{"formula": "amorphous phase of In-Ga-Zn-O with 2:1:3 cation stoichiometry", "case": "O atom (bonded to 1 In and 3 Zn; 2.81 Å from the defect) at an O vacancy holding two H (charge +2; as one H on metal and a hydroxyl; the missing O was bonded to 3 In and 1 Zn; nearest metals In at 2.0 Å, Zn at 2.3 Å, In at 2.4 Å, In at 2.8 Å and Zn at 2.8 Å)", "xc": "LAK on r2SCAN geometries", "remark": "such values missed their lab check; a learned potential made the glass; the sign means little, as η is near 1", "NQCC C_Q for ¹⁷O [MHz]": 2.84}
{"formula": "PH3 adsorbed on Ge(111)-(1×1)-Cl with monolayer Cl termination of the top Ge atoms", "case": "coverage 0.80 per nm², intact", "xc": "ωB97M-V//r2SCAN+rVV10", "remark": "not checked against measurements", "E_ads (negative for stable adsorption) [eV]": -0.15}
{"formula": "additional germanium atom in the amorphous InGaZnO4 matrix", "case": "charge +4, mean over cells", "xc": "r2SCAN+rVV10 on r2SCAN geometries", "remark": "not checked against measurements; a learned potential made the glass; a lower path may be missing; charge or spin leaves the guest in some cells", "Em (10 Å, from lowest-energy site) [eV]": 4.04}
{"formula": "α-Al2O3(0001) hydroxylated to 15.3 bridging OH/nm²", "case": "reaction O-ZrCl3* + H2O → O-ZrCl2(OH)* + HCl (co-reactant's ligand exchange; following O-H* + ZrCl4 → O-ZrCl3* + HCl; the grafted Zr is bonded to one O and two OH of the surface), 1.37 nm² cell", "xc": "RPBE//r2SCAN+rVV10", "remark": "r2SCAN+rVV10 missed its lab check on barriers", "activation barrier (largest energy increase from a minimum to a saddle) [eV]": 0.65, "ΔETS (vs. separated reactants) [eV]": 0.32, "barrier of the reverse reaction (largest minimum-to-saddle energy rise) [eV]": 0.18, "effective activation barrier E_eff (maximum height of any state above any preceding state, desorption included) [eV]": 0.65}
{"formula": "pristine TiN (100) facet", "case": "surface Ti atom (bonded to 5 N, and to B of the adsorbate; level with the adsorbate-free surface's top heavy atom) beside the adsorbed product of the step B2H6 → H* + B2H5* (B2H6 dissociates at its B-H bond), coverage 0.86 per nm²", "xc": "r2SCAN on r2SCAN+rVV10 geometries", "remark": "the product may have lower forms", "Ti Bader charge (ground state) [e]": 1.82, "Bader charge of Ti with the core hole (hole charge included) [e]": 1.43}
{"formula": "Mg3CdTe4", "sg": "P-43m", "case": "hafnium incorporated on the magnesium sublattice, an ordered alloy", "xc": "HSE06", "zero-phonon energy for hole capture at a centre of charge +1 [eV]": 1.42, "reorganisation energy λ for hole capture by a centre of charge +1 [eV]": 0.27, "mean energy of the phonons coupled to hole capture by a centre of charge +1 [meV]": 22, "lower-bound estimate of the Huang–Rhys parameter S for hole trapping in charge state +1": 12.2, "classical barrier for nonradiative hole capture in charge state +1 [eV]": 1.20, "photoluminescence peak energy for radiative recombination of a valence-band hole with the defect in charge state +1 [eV]": 1.15}
{"formula": "NiF2(110) facet", "case": "reaction Ni* + 2 F* + PMe3(g) → Ni vacancy + NiF2(PMe3)(g) at a top Ni atom (originally bonded to 5 F), 1.20 nm² cell", "xc": "ωB97M-V//r2SCAN+rVV10", "remark": "not checked against measurements; a structure isn't fully relaxed; another spin state is close in energy", "ΔE_overall per atom removed [eV]": 4.39}
{"formula": "4H-SiC", "case": "boron incorporated on the silicon sublattice complexed with vanadium incorporated on the silicon sublattice, 4H polytype, charge -1, spin 1/2, on the hexagonal site of Si and the quasi-cubic site of Si, about C1 symmetry", "xc": "DD-PBE0 on HSE06 geometries", "spin population summed over all B atoms [electrons]": 0.01, "spin population summed over all C atoms [electrons]": -0.06, "spin population summed over all Si atoms [electrons]": 0.06, "spin population summed over all V atoms [electrons]": 0.98}
{"formula": "extra O atom at an interstitial site near the amorphous HfO2/amorphous InGaZnO4 interface", "case": "1.6 Å into the amorphous InGaZnO4 from interface 1, bonded to 1 In + 1 O + 1 Zn at charge 0, bonded to 1 Hf + 1 In + 1 Zn at charge -2", "xc": "HSE06", "remark": "one site in one model", "net spin magnetic moment in charge state 0 [Bohr magnetons]": 0.00, "distance from the O atom to its nearest bonded neighbour, O, charge state 0 [Å]": 1.473, "IAO charge on the oxygen atom (q = 0) [e]": -0.56}
{"formula": "Si(100)-(2×1), with one H on each dimer atom", "case": "etch step (*Si)SiI3 → *SiI + SiI2(g) (SiI2 leaving; once the site has reacted with 2 HI), 1.18 nm² cell", "xc": "r2SCAN+rVV10", "zero-point energy change from initial to transition state [eV]": -0.03}
{"formula": "the reaction Si2H6* → 2 SiH3* on Ru(0001) precovered with 5.9 Cl per nm²", "case": "1.02 nm² cell", "xc": "harmonic transition-state theory on rev-vdW-DF2", "remark": "this method missed its lab check on clean surfaces' barriers; an adsorbate has partly split; it may split as it lands; the barrier may be too low, as DFT didn't follow the whole path", "log10 k_fwd (s⁻¹) at 200 °C": 8.1, "log10 k_fwd (s⁻¹) at 300 °C": 8.9, "log10 k_fwd (s⁻¹) at 400 °C": 9.4}
{"formula": "O vacancy with 2 N in place of 2 O beside it near the interface of orthorhombic Hf0.5Zr0.5O2(100) on amorphous SiO2", "case": "0.3 Å into the orthorhombic Hf0.5Zr0.5O2 from interface 1", "xc": "TASK", "remark": "one site in one model; the defect moves or rebonds away from this site; includes a wider rearrangement of the stack; the same calculation in HSE06 missed its lab check", "trap energy above the o-Hf0.5Zr0.5O2 valence band maximum, +5/+3 transition [eV]": 1.12, "trap energy above the o-Hf0.5Zr0.5O2 valence band maximum, +3/0 transition [eV]": 1.14, "trap energy above the o-Hf0.5Zr0.5O2 valence band maximum, 0/-2 transition [eV]": 4.63}
{"formula": "N on O's site near the interface of Al2O3 on GaN(0001)", "case": "1.1 Å into the amorphous Al2O3 from interface 1, the Ga face, (0001), of GaN against Al2O3, at a site bonded to 2 Al + 1 Ga", "xc": "HSE06", "remark": "one site in one model", "net spin magnetic moment in charge state +4 [Bohr magnetons]": 1, "nearest-neighbour distance of the N atom (N–O), q = +4 [Å]": 1.142, "IAO charge on the nitrogen atom (q = +4) [e]": 0.23, "maximum on-site spin moment from Hirshfeld partitioning, on N, charge state +4 [Bohr magnetons]": 0.60}
{"formula": "β-Ga2O3 (C2/m) with As on 1.67% of the Ga sites (6.3×10²⁰ cm⁻³)", "case": "periodic array of neutral dopants, site beside 6 O, at the undoped r2SCAN lattice, site symmetry m, no spin-orbit coupling", "xc": "LAK on r2SCAN geometries", "remark": "not checked against measurements; another form is close in energy, and other methods may prefer it", "calculated average energy of the As s in-gap band measured from the valence-band maximum [eV]": 1.69, "calculated As s in-gap band minimum above the valence-band edge [eV]": 1.63, "calculated top of the in-gap As s band above the valence band maximum [eV]": 1.70, "percentage occupation of the As s level in the gap [%]": 100, "As site projection of the As s impurity level in the gap [%]": 29}
{"formula": "amorphous phase of In-Ga-Zn-O with 2:3:1 cation stoichiometry", "case": "Ga atom (bonded to 5 O at 1.88 to 1.99 Å), defect-free, quenched sample 5", "xc": "r²SCAN", "remark": "such values missed their lab check; a learned potential made the glass", "⁷¹Ga quadrupole coupling constant (C_Q) [MHz]": 19.4, "EFG asymmetry parameter η": 0.60}
{"formula": "amorphous form of In2O3", "case": "O atom (neighbours In at 2.14 Å (which has 6 O), In at 2.16 Å (6 O), In at 2.16 Å (6 O), In at 2.20 Å (6 O)), defect-free, quenched sample 5, 1 eV broadening, energy scale calibrated to ZnO's measured peak", "xc": "LAK with a full core hole on r2SCAN geometries", "remark": "such values missed their lab check; a learned potential made the glass", "O K-edge onset energy (σ = 0.25 Mb) [eV]": 532.16, "center of mass of the O K-edge XAS spectrum between 528 and 548 eV [eV]": 538.10, "position of the 1st of 2 absorption peaks at the O K edge [eV]": 534.0, "energy of the 2nd of 2 peaks in the O K-edge XANES [eV]": 539.5}